Simulation summary

cubic cobalt monosilicide (P213), S bound to the Si vacancy by r2SCAN+rVV10 on rescaled r2SCAN geometries (remark: not checked against measurements; the small cell strains the interstitial, raising its energy) → common logarithm of the vacancy content per matrix atom that puts half of the S in S–vacancy complexes at 100 °C -103.8, common logarithm of the vacancy content per matrix atom that puts half of the S in S–vacancy complexes at 400 °C -57.6, common logarithm of the vacancy content per matrix atom that puts half of the S in S–vacancy complexes at 800 °C -36.2
orthorhombic molybdenum mononitride (Pnma), S bound to the Mo vacancy by RPBE on rescaled r2SCAN geometries (remark: not checked against measurements; the small cell strains the interstitial, raising its energy) → common logarithm of the vacancy content per matrix atom that puts half of the S in S–vacancy complexes at 100 °C -17.3, common logarithm of the vacancy content per matrix atom that puts half of the S in S–vacancy complexes at 400 °C -9.8, common logarithm of the vacancy content per matrix atom that puts half of the S in S–vacancy complexes at 800 °C -6.2
tetragonal dititanium nitride (P42/mnm), S bound to the N vacancy by RPBE on rescaled r2SCAN geometries (remark: not checked against measurements; the lowest interstitial has a host atom off its site, which may take a high barrier to reach; in the undisturbed crystal it would dissolve less, bind to vacancies more strongly and perhaps move faster) → common logarithm of the vacancy content per matrix atom that puts half of the S in S–vacancy complexes at 100 °C -24.9, common logarithm of the vacancy content per matrix atom that puts half of the S in S–vacancy complexes at 400 °C -13.6, common logarithm of the vacancy content per matrix atom that puts half of the S in S–vacancy complexes at 800 °C -8.4
orthorhombic iridium monosilicide (Pnma), S bound to the Si vacancy by PBEsol on rescaled r2SCAN geometries (remark: not checked against measurements) → common logarithm of the vacancy content per matrix atom that puts half of the S in S–vacancy complexes at 100 °C -63.1, common logarithm of the vacancy content per matrix atom that puts half of the S in S–vacancy complexes at 400 °C -35.3, common logarithm of the vacancy content per matrix atom that puts half of the S in S–vacancy complexes at 800 °C -22.5